ScAl$_{3}$ (space group Pm-3m) (L12, at an applied pressure of 4 GPa (hydrostatic)) was studied in RPBE, where its lattice parameter along the a axis equals 4.075 Å. Measurements on ScAl3 (Cu3Au type, Pm-3m) at ambient pressure find a = 4.1 Å.
Sn-doped t-Hf$_{0.5}$Zr$_{0.5}$O$_{2}$ (P42/nmc, 6.25% Sn on cation sites) (epitaxially strained to the (111) plane of the polar phase at 0% biaxial strain, in its own lowest-energy orientation, single Hf$_{15}$Zr$_{15}$Sn$_{2}$O$_{64}$ SQS) was studied in HSE06 on r2SCAN+rVV10 geometries (remark: the same calculation in r2SCAN+rVV10 missed its lab check), where its ΔE relative to the polar Pca2_1 film equals 48.3 meV per formula unit.
Within r2SCAN+rVV10, ordinary Si–O bond in the vicinity of the interface of amorphous La$_{2}$O$_{3}$ on amorphous SiO$_{2}$ (2.7 Å into the amorphous SiO2 from interface 1, total charge 0, reaction: among the atoms of Si-O + HF, a step that breaks La-F, La-O, La-O, La-O, La-F, O-Si and O-H and forms La-O, La-O, La-O, La-O, La-H, O-H and Si-F) (remark: one path at one site in one model; may include a change elsewhere in the stack; not checked against measurements) is found to have a formation energy of the initial state from the neutral site and gas-phase HF of -1.70 eV and an E$_{FS}$ relative to neutral site + HF(g) of -1.09 eV.
bulk diffusion of C in Cu was studied in RPBE (remark: the same calculation in r2SCAN missed its lab check), where its Q (formation + migration) equals 1.06 eV.
Within RPBE-D3(0) on r2SCAN+rVV10 geometries, one B atom + pristine 1L-WS$_{2}$ (1H phase, no substrate) (position: landing site) (remark: bonds of the sheet break open) is found to have a net spin magnetisation of 1 μ_B.
the dissociative electron attachment channel of gaseous Sc(tBu)Cl$_{2}$ that releases the tert-butyl anion and leaves neutral ScCl$_{2}$ was studied in r2SCAN-D4//ωB97X-D3(BJ) (remark: not checked against measurements), where its thermochemical threshold at 0 K equals 2.76 eV.
the gas-phase conversion of Ga(CH$_{3}$)$_{3}$ to Ga(CH$_{3}$)$_{2}$(PH$_{2}$) via protonolysis by PH$_{3}$ with release of CH$_{4}$ was studied in ωB97X-D3(BJ), where its entropy of reaction at 298 K and 1 bar equals 0.8 J/(mol K) and its reaction zero-point energy change ΔE$_{ZPE}$ equals 7.3 kJ/mol.
The etch step (*N)2(*NH)Si(NH2) + HCl(g) → (*N)2(*NH)SiCl + NH3(g) (HCl replacing NH2) on a-Si$_{3}$N$_{4}$ with 4.3 NH$_{2}$/nm² and 4.3 NH/nm² (at the Si atom initially coordinated to four N atoms at 1.71, 1.71, 1.81 and 1.85 Å, breaking the 1.71 Å bond, 1.16 nm² supercell) was studied in r2SCAN+rVV10 (remark: one patch of a glass that a learned potential made; one site of one small amorphous model; the saddle covers only a later part of the step; the surface is metastable, as it has a lower form), where its zero-point energy correction to the TS energy with respect to the isolated reactants equals 0.17 eV.
A surface Zn atom (bonded to 3 O, and to O of the adsorbate; 0.1 Å above the adsorbate-free surface's top heavy atom) beside the adsorbed product of the step MeOH → OMe* + H* (MeOH dissociates at a bond to H) on bare wurtzite ZnO(10-10) (coverage 0.75 per nm²) was studied in r2SCAN+rVV10 (remark: the product may have lower forms), where its shortest Zn–O bond equals 1.91 Å, its distance from Zn to its farthest bonded O neighbor equals 2.03 Å and its zinc–oxygen bond distance to the adsorbate equals 2.04 Å.
An Al atom (bonded to 4 N at 1.80 to 1.95 Å; 3.7 Å from the defect's centre; 1.4 Å into the Al0.25Ga0.75N from the interface at the N face (000-1) of Al0.25Ga0.75N) at interstitial H (charge -1; 4.6 Å into the Al0.25Ga0.75N from the interface at the N face (000-1) of Al0.25Ga0.75N) in a stack of Si$_{3}$N$_{4}$/Al$_{0.25}$Ga$_{0.75}$N (polar faces) was studied in HSE06 (remark: one small model of the interface), where its aluminum partial atomic charge (IAO scheme, ground state) equals 1.08 e.
Brittle cleavage along a (100) sheet of V solutes occupying Mo lattice sites in Mo (space group Im-3m) (V coverage 2.52 atoms nm⁻² or 1 per 4 primitive 1×1 cells, no net cell charge, cleavage through a 1.58 Å interlayer gap) was studied in r2SCAN (remark: r2SCAN probably overstates the clean faces' magnetism), where its decohesion energy without relaxation at a separation of 2.2 Å beyond the equilibrium interplanar spacing equals 6.261 J/m² and its rigid separation energy in the large-separation limit equals 7.396 J/m².
One impact of a neutral 50 eV Ar atom on clean Ru(0001) (normal impact, aim point at in-plane distances of 1.49 and 1.54 Å from two outermost-layer Ru atoms, sample at 0 K, depths referenced to the topmost host atom, negative outward) was studied in r2SCAN molecular dynamics (remark: one trajectory, not a mean), where its lattice kinetic energy of the slab at time 639.2 fs equals 10.80 eV.
Within r2SCAN on HSE06 geometries, Si on Y's site next to interstitial H in cubic Y2O3 (space group Ia-3) (charge +1, spin 1/2, on the Y site with 6 O at a mean 2.28 Å, about C1 symmetry, nucleus: O with 1 Si at 1.67 Å and 3 Y at 2.36 to 2.54 Å, 1.67 Å from the atom with the most spin) (remark: this charge is never the stable one; in a test radical the isotropic part was over 25% off the all-electron value) is found to have an isotropic ¹⁷O hyperfine constant A$_{iso}$ of -55.3 MHz and an axial component of the ¹⁷O hyperfine tensor, (A∥ − A$_{iso}$)/2 of -10.6 MHz.
Within HSE06, an In dangling bond (backed by two P and one O) with Si in place of the In near the interface of Al2O3 on In-terminated InP(001) (0.4 Å into the InP from interface 1, its upper cation-terminated (001) face against Al$_{2}$O$_{3}$) (remark: one site in one model; this method missed its lab check) is found to have an ε(+1/0) − E$_{VBM}$, InP of 0.84 eV.
Cleavage on the (100) plane of NiSi2 (space group Fm-3m) (fluorite-type structure, cut between atomic planes 1.35 Å apart, with Si outermost on one side and Ni on the other) was studied in r2SCAN, where its cohesive stress at a rigid separation of 0.15 Å equals 14.1 GPa, its cohesive stress at a rigid separation of 0.3 Å equals 22.2 GPa, its cohesive stress at a rigid separation of 0.45 Å equals 26.0 GPa, its cohesive stress at a rigid separation of 0.53 Å equals 26.6 GPa, its cohesive stress at a rigid separation of 0.6 Å equals 26.1 GPa and its cohesive stress at a rigid separation of 0.8 Å equals 22.4 GPa.
Within HSE06, a La substitutional on Hf next to a Ti substitutional on Hf in ordered Hf$_{0.5}$Zr$_{0.5}$O$_{2}$ (space group Pc) (polar orthorhombic phase, Hf and Zr in alternate (001) planes, charge 0, spin 1/2, about C1 symmetry, nucleus: Zr with 7 O at 2.03 to 2.29 Å, 2.26 Å from the atom with the most spin) (remark: hardly checked against measurements for such a metal; a lower, rearranged state exists; the isotropic part is numerically unsure by about 3 MHz; the isotropic part lacks core polarization) is found to have a smallest-magnitude principal value of the ⁹¹Zr hyperfine tensor of 5.47 MHz, a ⁹¹Zr principal hyperfine coupling constant of intermediate magnitude of 6.47 MHz and a largest-magnitude principal value of the ⁹¹Zr hyperfine tensor of 6.83 MHz.
the reaction Al(acac)Cl2* → Al(acac)Cl* + Cl* on Al/Cu-terminated η2-CuAl(001) (axes b < c < a) (acac: acetylacetonate) was studied in harmonic transition-state theory on optB88-vdW//rev-vdW-DF2 (remark: the same calculation in rev-vdW-DF2 missed its lab check on barriers; the saddle has no imaginary mode on a rigid slab), where its log10(k$_{f}$/s⁻¹) at 200 °C equals 12.3, its log10(k$_{f}$/s⁻¹) at 300 °C equals 12.3, its log10(k$_{f}$/s⁻¹) at 400 °C equals 12.4, its lg(k$_{rev}$/s⁻¹) at 300 °C, site-normalised, unit coverages equals 9.4 and its log10 of the reactive sticking probability at 300 °C equals 0.0.
Within PBE0-D3(BJ)/SMD//B3LYP-D4, the aqueous reaction of HF with Si(OH)$_{3}$–NHSiH$_{3}$ (a molecular model of silicon nitride) to cleave the Si–N linkage (4 additional explicit H₂O, etchant at 1 mol L⁻¹, associative reaction path) (remark: this method missed its lab check) is found to have a complexation free energy at 25 °C (reactant complex minus separated reactants) of 15.9 kJ/mol, a first transition-state free energy referenced to the reactants at infinite separation (silicon–fluorine bond formation, 25 °C) of 55.2 kJ/mol, a G(adduct intermediate) − G(separated reactants) at 25 °C of -3.5 kJ/mol, a relative free energy of TS2 at 25 °C (Si-N cleavage, separated reactants taken as zero) of 8.9 kJ/mol and a relative Gibbs energy of the post-reaction complex (25 °C, separated reactants as zero) of -35.1 kJ/mol.
one C atom on free-standing graphene with a single C vacancy whose 3 rim atoms are replaced by N was studied in r2SCAN+rVV10 (remark: barely checked against measurements), where its binding energy at the most stable site (relative to the free atom, positive if bound) equals 7.38 eV and its energy relative to an adatom on the pristine sheet, at its deepest site equals -6.38 eV.
Within r2SCAN with a full core hole, an O atom (neighbours Zn at 1.92 Å (which has 4 O), Zn at 1.93 Å (4 O), Zn at 1.95 Å (4 O), Zn at 1.99 Å (4 O)) in amorphous oxide of In and Zn in the atomic ratio 2:1 (pristine, quenched model 3, 1 eV broadening, energies calibrated against the measured ZnO peak) (remark: not checked against measurements; a learned potential made the glass) is found to have an O K-edge XAS cross section at the maximum of the sole peak of 1.50 Mb.
the gas-phase ion-pair formation e⁻ + BCl(NMe2)2 → B(NMe2)2⁺ + Cl⁻ + e⁻ was studied in CCSD(T)//ωB97X-D3(BJ) (remark: not checked against measurements), where its thermochemical threshold at 0 K equals 6.61 eV.
Within r2SCAN+rVV10//rev-vdW-DF2, the reaction Co(Me-amd)2* + H* → Co(Me-amd)* + HMe-amd* on Si-terminated CoSi2(111) precovered with 8.1 H per nm² (1.49 nm² cell, HMe-amd: N,N'-dimethylacetamidine, Me-amd: N,N'-dimethylacetamidinate) (remark: the same calculation in rev-vdW-DF2 missed its lab check on clean surfaces' barriers; it may split as it lands; the layer has a lower arrangement that the search missed) is found to have a ΔE‡ from the separately adsorbed reactants of 1.03 eV.
Within transition-state theory with Eckart tunneling on PW6B95-D3(BJ)//ωB97X-D3(BJ), the gas-phase reaction MoH2Cp2 + Si(OCH3)(OSiH3)3 → MoH(OSi(OSiH3)3)Cp2 + CH4 (second reactant: a molecular model of a methoxy group; surface modeled: silica) (remark: not checked against measurements) is found to have a log₁₀ of the second-order rate constant (cm³ molecule⁻¹ s⁻¹) in the infinite-pressure limit at 100 °C of -53.2, a log₁₀ of the second-order rate constant (cm³ molecule⁻¹ s⁻¹) in the infinite-pressure limit at 200 °C of -45.6, a log₁₀ of the second-order rate constant (cm³ molecule⁻¹ s⁻¹) in the infinite-pressure limit at 300 °C of -40.6 and a log₁₀ of the second-order rate constant (cm³ molecule⁻¹ s⁻¹) in the infinite-pressure limit at 400 °C of -37.0.
The etch step (*O)SiF3 + Cl2(g) → *OCl + SiClF3(g) (Cl2 breaking the last Si-O back bond; once the site has reacted with 2 HF) on α-cristobalite SiO$_{2}$(101) with a surface NH$_{2}$ density of 4.9 nm⁻² (cell area 1.63 nm²) was studied in r2SCAN+rVV10 (remark: the surface is metastable, as it has a lower form; so low a frequency is only rough), where its TS imag. freq. (lower limit) equals 69 cm^-1.
Within r2SCAN + T-matrix and Boltzmann transport, an Ir substitutional on C in 4H-SiC (space group P6$_{3}$mc) (4H polytype, C k site, charge state -1, Ir relaxed off-site, free-carrier scattering neglected, directionally averaged) (remark: this method missed its lab check on dopants that give free carriers; the defect's scattering is probably a little low) is found to have a lattice thermal conductivity (LTC) with 1 × 10^17 defects/cm^3 at T = 300 K of 421 W m⁻¹ K⁻¹, a κ$_{L}$ at 300 K with 1 × 10¹⁸ defects/cm³ of 382 W m⁻¹ K⁻¹, a phononic thermal conductivity at 300 K with 1 × 10¹⁹ defects per cubic centimetre of 272 W m⁻¹ K⁻¹ and a lattice thermal conductivity at 300 K for a defect concentration of 1 × 10²⁰ cm⁻³ of 112 W m⁻¹ K⁻¹.
A Ca substitutional on Al next to the H interstitial in AlN (total magnetic moment 0 μB for q = 0 and 1 μB for q = -1, metastable configuration at q = -1) was studied in HSE06 + one-dimensional multiphonon theory (remark: one charge is never the lowest (negative U); one vibration describes it poorly; from an extrapolated curve; such values missed their lab check badly, and real capture can be far faster), where its direct multiphonon electron capture cross-section at 300 K, charge state 0 equals 4.6e-23 cm², its direct multiphonon electron capture cross-section at 450 K, charge state 0 equals 5.3e-21 cm², its electron capture coefficient C$_{n}$ at 300 K by direct multiphonon capture, initial charge state 0 equals 9.8e-16 cm³/s and its E$_{σ}$ for electron capture near 300 K, initial charge state q = 0 equals 0.29 eV.
An Y substitutional on Ga in GaSb (charge state 0, optimized geometry with off-center Y, similar to an interstitial-vacancy complex) was studied in PBEsol (remark: from a small supercell, whose images affect the defect strongly; the host's gap nearly or wholly closes in this functional), where its smallest eigenvalue of the on-site force-constant matrix of Y equals 6.3 eV/Å², its Y self-force constant in the principal direction of intermediate stiffness equals 8.2 eV/Å² and its maximum principal value of the onsite force-constant tensor Φ$_{ii}$ of the yttrium atom equals 8.2 eV/Å².
Ti substituting for Al at the coincidence interface of Al-terminated θ-CuAl2(001) with two sheets of graphene (solute density one per 1.08 nm², 3:20 coincidence cell, 15° rotation, graphene strained by 3.5% and -0.4%) was studied in RPBE+D4 (remark: the same calculation in r2SCAN missed its lab check; an idealized interface, with no sites tried inside the graphene; its dispersion energy is unsure; its electronic state is unsure), where its Rice-Wang ΔW$_{sep}$ per solute, solute retained on the cleaved CuAl$_{2}$ surface (< 0 embrittling) equals 0.00 eV.
An Au substitutional on Sn in cassiterite (SnO$_{2}$) (charge 0, spin 1/2, about C2h symmetry, nucleus: Sn with 6 O at 2.05 to 2.09 Å, 3.71 Å from the atom with the most spin, mean of 4 alike) was studied in DD-PBE0 on HSE06 geometries, where its Voronoi spin population of the atom equals 0.001 electrons.
An In atom (bonded to 7 O; to 6 O without the defect; 2.64 Å from the defect) at interstitial H (charge -1; as a hydroxyl; nearest metals Zn at 2.5 Å, In at 2.6 Å, Zn at 2.9 Å, In at 2.9 Å and Zn at 3.4 Å) in a-In–Ga–Zn–O with cation ratio In:Ga:Zn = 1:1:4 was studied in HSE06 on r2SCAN geometries (remark: such values missed their lab check, which had only other elements; a learned potential made the glass; metals trap two of the electrons, and in HSE06 such forms are almost never as stable as charge +1; includes a lasting rearrangement of the glass), where its ¹¹⁵In nuclear quadrupole coupling constant (C_Q) equals 140 MHz.
An O atom (bonded to 1 In, 1 Ga and 1 Zn; 3.03 Å from the defect) at interstitial H (charge -1; as a hydroxyl; nearest metals Ga at 2.4 Å, Ga at 2.4 Å, Zn at 2.6 Å, Ga at 3.2 Å and Ga at 3.3 Å) in amorphous InGaZnO4 (cooled at 3 K/ps) was studied in LAK on r2SCAN geometries (remark: such values missed their lab check; a learned potential made the glass; it may ionize in a larger cell; metals trap two of the electrons, and in HSE06 such forms are almost never as stable as charge +1), where its ¹⁷O quadrupole coupling C_Q (eQV_zz/h) equals 4.63 MHz.
Within r2SCAN+rVV10, the reaction Ge-Se + HF → Ge-F + H-Se of one molecule with one Ge-Se bond in GeSe$_{2}$ with an amorphous structure (product structure from scission of a representative 2.38 Å bond in a 80° Ge–Se–Ge bridge, target Ge originally bound to 4 Se, departing Se to 2 Ge) (remark: a learned potential made the glass) is found to have an attacked-Ge Bader charge of 1.38 e, a Bader charge on the leaving Se atom of -0.12 e, a partial charge (Bader) on the molecule's F of -0.72 e and a net Bader charge on the transferring H of -0.04 e.